Calculated properties

According to AM05, cadmium on the zinc site (Cd$_\text{Zn}$) (site 1 of 2) in Sr$_{2}$Zn$_{2}$As$_{3}$ (strontium zinc arsenide) in C2/m (1 in 12) (remark: doubtful: it includes the strain energy of another functional's geometry) has an energy of substitution of 0.17 eV.